First-principles data

According to N12, NiPtTe$_{10}$ (C2/m) (remark: doubtful: it includes the strain energy of another functional's geometry) has an excess enthalpy over a mechanical mixture of P2/m PtTe$_{5}$ and P2/m NiTe$_{5}$ of 3.742 meV per atom.